Relaxed structures from a DFT study of the gas-phase ligand exchange NbI5 + Al(CH3)2Cl → NbClI4 + Al(CH3)2I

They can include metastable forms and fragments. Learned potentials proposed many of the starting structures.

An intermediate (1 Al, 2 C, 1 Cl, 6 H, 5 I and 1 Nb atoms, singlet), relaxed in ωB97X-D3(BJ):
16
pbc="F F F"
Nb -0.063 -1.4 2.295
I 0.484 -2.041 -0.462
I -0.625 -0.373 4.599
I 2.483 -0.719 2.306
I 0.339 -3.857 2.945
I -2.564 -1.741 1.537
Al 0.026 0.529 -0.885
C -1.653 0.663 -1.849
H -1.999 1.709 -1.907
H -2.447 0.076 -1.36
H -1.552 0.292 -2.883
C 1.728 1.345 -1.339
H 1.654 2.445 -1.36
H 2.074 1.018 -2.334
H 2.511 1.077 -0.61
Cl -0.395 0.978 1.308

The reactants' complex (1 Al, 2 C, 1 Cl, 6 H, 5 I and 1 Nb atoms, singlet), relaxed in ωB97X-D3(BJ):
16
pbc="F F F"
Nb -2.4 1.139 1.824
I -3.492 1.383 -0.459
I -3.795 3.002 3.007
I -0.192 2.414 2.041
I -0.958 -1.043 0.953
I -3.356 -0.599 3.532
Al 0.894 -0.216 -0.986
C 2.461 0.001 0.157
H 2.295 0.708 0.985
H 3.315 0.384 -0.43
H 2.77 -0.963 0.598
C 0.642 -1.727 -2.192
H -0.39 -1.776 -2.576
H 0.867 -2.69 -1.702
H 1.311 -1.641 -3.066
Cl 0.028 1.625 -1.686
